Calculations on the band of the antisymmetric C-H stretch of CH2 bonded to C and Ir (one mode per cell) at the reacting site before the step Et* + H* → C2H6 (earlier: C2H6 dissociates at a bond to H) on pristine Ir(111) (cell area 1.0 nm²) with r2SCAN+rVV10 yield a mean length of the stretching bonds of 1.093 Å and a Cartesian force constant between the bond's two atoms (along the bond) of 29.8 eV/Å².

Calculations on the band of the Si-O stretch of OH bonded to Hf and Si (one mode per cell) at the reacting site after the step O-H* + (O)2Hf(NEtMe)2* → (O)3Hf(NEtMe)* + HNEtMe (earlier: Hf(NEtMe)4 binds at O-H and loses NEtMe as HNEtMe, then the grafted group loses NEtMe as HNEtMe to another O-H) on amorphous SiO₂ with 4.1 OH/nm² (cell area 1.5 nm²) with r2SCAN+rVV10 (remark: one small patch, and a learned potential made the glass; the product may have lower forms) yield a mean length of the stretching bonds of 1.656 Å and a Cartesian force constant between the bond's two atoms (along the bond) of 20.7 eV/Å².

With DFT (PBEsol), we obtain for the band of the Hf-O stretch of O bonded to Hf and Si (one mode per cell) at the reacting site after the step O-H* + SiMe3Cl → O-SiMe3* + HCl on hydroxylated monoclinic HfO₂(1̄11) slab carrying 2.3 bridging and 2.3 terminal OH groups per square nanometer (cell area 1.3 nm²) (remark: the product may have lower forms) a mean length of the stretching bonds of 2.013 Å.

Calculations on the band of the Si-O stretch of O bonded to two Al and Si (mixed with the bend of OH bonded to two Al; skeletal bend at Si bonded to three C and O; one mode per cell) at the reacting site before the step O-SiMe3* + TiCl4 → O-TiCl3* + SiMe3Cl (earlier: SiMe3(NMe2) binds at O-H and loses NMe2 as HNMe2) on hydroxylated (0001) surface of α-Al₂O₃ at a bridging OH coverage of 15.3 nm⁻² (cell area 1.4 nm²) with DFT (PBEsol) yield a mean length of the stretching bonds of 1.662 Å.

With DFT (PBEsol), we obtain for the band of the symmetric C-H stretch of CH3 bonded to Si (3 modes per cell) at the reacting site after the step SiMe3(NMe2) → SiMe3* + NMe2* on hexagonal-phase La₂O₃(0001), bare (cell area 1.2 nm²) (remark: the product may have lower forms) a mean length of the stretching bonds of 1.107 Å.

Calculations on the band of the Si-N stretch of NH2 bonded to Si (2 modes per cell) at the reacting site after the step N-H* + HfCp(NMe2)3 → N-Hf(C5H5)(NMe2)2* + HNMe2 on (0001) surface of β-Si₃N₄ bearing 6.0 NH₂ and 6.0 NH per square nanometer (cell area 1.5 nm²) with DFT (PBEsol) (remark: the product may have lower forms) yield a mean length of the stretching bonds of 1.727 Å.

With r2SCAN+rVV10, we obtain for the band of the N-C stretch of CH3 bonded to N (mixed with the N-C stretch of CH2 bonded to C and N; rock of CH3 bonded to N; the higher in wavenumber of 2 such; one mode per cell) at the reacting site after the step Hf(NEtMe)4 → Hf(NEtMe)3* + NEtMe* on clean p(2×2)-reconstructed Si(100) surface with asymmetric dimers (cell area 1.2 nm²) (remark: the product may have lower forms) a mean length of the stretching bonds of 1.447 Å, a Cartesian force constant between the bond's two atoms (along the bond) of 20.7 eV/Å² and a share of the named motion in the band of 41 %.

Calculations on the band of the free N-H stretch of hydrogen-bonded NH2 bonded to Ga (one mode per cell) at the reacting site after the step N-H* + HfCl4 → N-HfCl3* + HCl on NH₂/H-terminated GaN(101̄0) (one NH₂ on each surface Ga, one H on each surface N) (cell area 1.0 nm²) with DFT (PBEsol) (remark: the product may have lower forms) yield a mean length of the stretching bonds of 1.025 Å.